Q: What does DFT (r2SCAN) give for Ag3Mg in I4/mmm, No. 139?
A: The phonon-limited resistivity at room temperature along the most conductive direction (r2SCAN) is 2.82 μΩ cm.

Task: estimate the DFT (r2SCAN) result for NiCaGe2 in Cmcm, No. 63.
Answer: phonon-limited resistivity at room temperature along the most conductive direction (r2SCAN) 16.18 μΩ cm, resistivity anisotropy ρ_max/ρ_min (r2SCAN) 2.08, electrical resistivity due to phonon scattering at 77 K, calculated with Ziman's formula and the r2SCAN functional 3.79 μΩ cm, r2SCAN relative temperature coefficient of the electron-phonon resistivity, d(ln ρ)/dT, at room temperature 0.356 % per K, Drude relaxation time at room temperature (r2SCAN) 9.4 fs and Drude plasma frequency calculated with r2SCAN 4.88 eV